Simulation summary

r2SCAN+D3(BJ) predicts that AgCdPO4 (space group I-4) has a lowest zone-center optical phonon frequency (negative if imaginary) of 53.12 1/cm, an orientationally averaged electronic relative permittivity εr,∞ of 3.002, a long-wavelength refractive index n∞ averaged over polarisation directions of 1.733 and a ne − no of -0.041.

AM05 predicts that Fe3Sn2Pb (space group P-6m2) has a net magnetic moment μ of 1.13 μB/atom.